| Formula | Symmetry | System | Method | Remark | Mean electron effective mass [electron masses] |
|---|---|---|---|---|---|
| LaY₂Lu₃O₉ | Cm | - | r2SCAN | - | 1.09 |
| t-HfO₂ | - | +1.6% [110] uniaxial strain, lateral dimensions fixed | HSE06 | - | 0.75 |
| Al₃Ga₃S₆TeSe₂ | Cm | (001) plane strained biaxially by +3%, remaining dimensions unchanged | PBEsol | - | 0.22 |
| SrAuSeF | P4/nmm | - | PBEsol | doubtful: the gap is so narrow that the bands may be inverted | 0.14 |